Simulation summary

Formula & Space group & Case & Functional & Remark & Result \\
\hline
InGa3PAs3 & R3m & +3% uniaxial strain along [1-100] & r2SCAN meta-GGA & without LO-TO splitting & top optical phonon 332 cm⁻¹ \\
Zn2Ni3As & R-3m & - & DFT (PBEsol) & - & resistivity times mean free path, ρλ (along c) 6.042 10⁻¹⁶ Ω m²; Poisson's ratio (Hill average) 0.339; longitudinal speed of sound in a polycrystal 5.293 km/s; transverse speed of sound in a polycrystal 2.610 km/s; elastic Debye temperature 376.7 K \\
RbSbTe₂ & R-3m, rhombohedral & - & PET-OMat-S (machine-learned potential) & - & lowest optical phonon at the zone centre (negative if imaginary) 52.39 cm⁻¹ \\
SnNaCl₃ & Cmc2₁, orthorhombic & - & r²SCAN+rVV10 & - & lowest optical phonon at the zone centre (negative if imaginary) 20.85 cm⁻¹ \\
SnNi₃N & Pm-3m, cubic & +3% biaxial strain in the (111) plane, other dimensions held & optB88-vdW & without LO-TO splitting & top optical phonon 405 cm⁻¹ \\
CdNi₂Pt₃ & P4/mmm, tetragonal & - & DFT (PBEsol) & - & calculated band gap 0.00 eV \\
Pb₄CaS₅ & Immm, orthorhombic & - & DFT (PBEsol) & without LO-TO splitting & top optical phonon 246 cm⁻¹ \\
Ag2Au4In & Cm & - & r²SCAN+SOC & - & volume 17.8 Å³ per atom \\
In₂Co₂Sr & I4/mmm, tetragonal & - & HSE06 hybrid DFT & doubtful: the cell is unstable against strain in DFT & elastic constant C44 13.84 GPa; Poisson's ratio (Hill average) 0.314; longitudinal speed of sound in a polycrystal 3.893 km/s; transverse speed of sound in a polycrystal 2.026 km/s; elastic Debye temperature 243.5 K \\
Sr₂TeF₂ & I4/mmm, tetragonal & - & MS2 & doubtful: it includes the strain energy of another functional's geometry & energy of formation -3.11 eV per atom \\
Ag₂Tl₂Rb₃CsTe₄ & Pm, monoclinic & - & HSE06 hybrid DFT & - & volume 39.9 Å³ per atom \\
PbZr₃O₈ & C222, orthorhombic & - & DFT (PBEsol) & - & transverse speed of sound in a polycrystal 2.285 km/s; elastic Debye temperature 315.0 K \\
Zr₃C₂ & R-3m, rhombohedral & on the lattice of Ta3C2 & HSE06 hybrid DFT & - & density of states within about 0.2 eV of the Fermi level 0.260 states/eV per atom \\
Sn₂CuNi & P-3m1, trigonal & - & HSE06 hybrid DFT & - & density of states within about 0.4 eV of the Fermi level 0.329 states/eV per atom \\
Bi₂Na₂O₂SSe & P4mm, tetragonal & +1.5% uniaxial strain along [001], other dimensions held & r2SCAN meta-GGA & - & lowest optical phonon at the zone centre (negative if imaginary) -44.40 cm⁻¹; mean electronic relative permittivity 7.200; long-wavelength refractive index (mean over directions) 2.683 \\
YInSc₄N₆ & C2/m, monoclinic & - & PET-OMat-S (machine-learned potential) & - & lowest optical phonon at the zone centre (negative if imaginary) 129.4 cm⁻¹; mean lattice thermal conductivity at 300 K 8.204 W/(m K); mean lattice thermal conductivity at 300 K with a single isotope of each element 8.208 W/(m K) \\